DFT results

aqueous conversion of [Hf(C2H4NO2)2(OH)2(H2O)] (pentagonal bipyramidal, singlet, ligand bound by 2 amine N and 2 carboxyl O) to [Hf(C2H4NO2)(C2H5NO2)(OH)3] (octahedral, singlet, ligand bound by 1 amine N and 2 carboxyl O, protonated at amine N), balanced by liquid water; ligand, in any protonation state: glycinate / ωB97M-V/SMD//B3LYP-D4 with no outer waters (remark: not checked against measurements) / standard Gibbs energy change at 25 °C: 2.0 kJ/mol
the aqueous conversion of [InI(H2O)5]²⁺ (octahedral, singlet) to [InI(H2O)6]²⁺ (pentagonal bipyramidal, singlet), balanced by liquid water / PBE0-D3(BJ)/SMD//B3LYP-D4 with no outer waters (remark: not checked against measurements) / standard Gibbs energy change at 25 °C: 22.2 kJ/mol